{"formula": "Cs2CaF4", "sg": "I4/mmm", "xc": "TDDFT on the F centre (PBE0, in an embedded cluster)", "mean energy of the F centre's absorption band by TDDFT [eV]": 2.75, "photon energy of the lowest part of the F centre's band by TDDFT [eV]": 2.57, "splitting of the F centre's band by TDDFT [eV]": 0.55}
{"formula": "Ca4Al6O13", "sg": "I-43m", "xc": "TDDFT on the F centre (PBE0, in an embedded cluster)", "mean energy of the F centre's absorption band by TDDFT [eV]": 3.18, "photon energy of the lowest part of the F centre's band by TDDFT [eV]": 3.178, "splitting of the F centre's band by TDDFT [eV]": 0.00}
{"formula": "zincblende beryllium telluride", "xc": "TDDFT on the F centre (PBE0, in an embedded cluster)", "mean energy of the F centre's absorption band by TDDFT [eV]": 2.00, "photon energy of the lowest part of the F centre's band by TDDFT [eV]": 1.997, "splitting of the F centre's band by TDDFT [eV]": 0.00}
{"formula": "MgRb₄Cl₆", "sg": "R3̄c", "xc": "TDDFT on the F centre (PBE0, in an embedded cluster)", "mean energy of the F centre's absorption band by TDDFT [eV]": 2.57, "photon energy of the lowest part of the F centre's band by TDDFT [eV]": 2.29, "splitting of the F centre's band by TDDFT [eV]": 0.59}
{"formula": "K2NaCl3", "sg": "P-3m1", "xc": "TDDFT on the F centre (PBE0, in an embedded cluster)", "mean energy of the F centre's absorption band by TDDFT [eV]": 2.59, "photon energy of the lowest part of the F centre's band by TDDFT [eV]": 2.46, "splitting of the F centre's band by TDDFT [eV]": 0.19}
{"formula": "Ca4Al6O12Se", "sg": "I-43m", "xc": "TDDFT on the F centre (PBE0, in an embedded cluster)", "mean energy of the F centre's absorption band by TDDFT [eV]": 2.63, "photon energy of the lowest part of the F centre's band by TDDFT [eV]": 2.628, "splitting of the F centre's band by TDDFT [eV]": 0.00}
{"formula": "CaRb₂F₄", "sg": "I4/mmm", "xc": "TDDFT on the F centre (PBE0, in an embedded cluster)", "mean energy of the F centre's absorption band by TDDFT [eV]": 3.00, "photon energy of the lowest part of the F centre's band by TDDFT [eV]": 2.75, "splitting of the F centre's band by TDDFT [eV]": 0.75}
{"formula": "NaRbO", "sg": "P4/nmm", "xc": "TDDFT on the F centre (PBE0, in an embedded cluster)", "mean energy of the F centre's absorption band by TDDFT [eV]": 3.33, "photon energy of the lowest part of the F centre's band by TDDFT [eV]": 3.25, "splitting of the F centre's band by TDDFT [eV]": 0.11}
{"formula": "zincblende beryllium monosulfide", "xc": "TDDFT on the F centre (PBE0, in an embedded cluster)", "mean energy of the F centre's absorption band by TDDFT [eV]": 3.05, "photon energy of the lowest part of the F centre's band by TDDFT [eV]": 3.047, "splitting of the F centre's band by TDDFT [eV]": 0.00}